Calculated properties

With BEEF-vdW, we obtain for a (110)-oriented film of WFe5Si4 (about 8 Å thick (on the ordered crystal's own axes), with Cr for the outermost Fe) (remark: doubtful) a WF of 4.84 eV.
Calculations on a (11-20)-oriented film of Cu2AgRu (about 8 Å thick, with Pt for the outermost Ag) with r²SCAN yield a WF of 4.76 eV.
Calculations on a (010)-oriented film of Al2Ru3Ti (about 13 Å thick ({110} on the underlying cubic axes), with Ga for the outermost Al) with GGA-PBEsol yield a WF of 4.72 eV.
With r2SCAN+SOC, we obtain for the Sc3Se2S (100) surface in Immm (7.5 Å film) a WF of 3.14 eV.